Simulation summary

At the GGA-PBEsol level, the (010) surface of HfIn2Zr [P21/m] (d_slab = 8.2 Å) shows a surface energy of 1.54 J/m².
According to r²SCAN, the (001) surface of Ag2Al3 [C2/m] (d_slab = 5.0 Å) (remark: doubtful: it includes the strain energy of another functional's geometry) has a surface energy of 0.99 J/m².